Calculated properties

| crystal | space group | functional | theoretical smallest direct gap [eV] |
|---|---|---|---|
| Pb2MgMoO6 | C2/m, #12 | revPBE+U | 2.108 |